Computed values

## 4H-SiC, Al_Si-Si_C pair, on the quasi-cubic site of C and the quasi-cubic site of Si, net spin 1 μB at charge 0 and 0 μB at charge -1
DD-r2SCAN results
remark: the pair isn't bound at some charges
mass-weighted displacement ΔQ between the charge states (0/-1): 1.05 amu^½ Å
largest displacement of an atom between the charge states (0/-1): 0.15 Å